Calculated properties

* PbTiO3 (Amm2): HSE computed smallest valence-to-conduction band separation at the same k-point 3.55 eV
* Ba3AsN (Pnma): HSE computed smallest valence-to-conduction band separation at the same k-point 1.10 eV